DFT results

Crystal  Space group  System  Method  E_vac − E_VBM [eV]
α-SrCN2  Pnma  (100) surface  r²SCAN  4.85
Sn2O3  R-3, no. 148  (0001) face  r2SCAN+rVV10  5.62
half-Heusler LiZnAs  F-43m, no. 216  (110) face  r²SCAN  4.13
N3S3F3  R-3, no. 148  (01-12) face  r2SCAN+rVV10  5.42
CaBi2Te4  R-3m, no. 166  (0001) face  r2SCAN+rVV10  5.76
ordered GeSe0.75S0.25  P-1, no. 2  (001) face  r2SCAN+rVV10  5.03
Sr3Cu2Sc2O5S2  I4/mmm, no. 139  (001) face  r²SCAN  5.19
SrAuO2  C2/m  (021) surface  r²SCAN  5.32
CrSn7O16  Immm, no. 71  (10-1) face  r²SCAN  6.35
pyrite-type GeN2  -  (100) face  r²SCAN  5.17
BaAg2GeTe4  I-42m  (100) surface  r²SCAN  4.90
InSiS3  R-3, no. 148  (0001) face  r²SCAN  6.49
CuIn5Se4S4  P-42m, no. 111  (001) face  r²SCAN  6.32
ordered AgGa0.5Al0.5O2  P-3m1, no. 164  (10-10) face  r²SCAN  5.48
antiperovskite Ca3BiN  Pm-3m, no. 221  (100) face  r2SCAN+rVV10  2.43
SrAl2Te2Se2  Cccm, no. 66  (011) face  r2SCAN+rVV10  6.10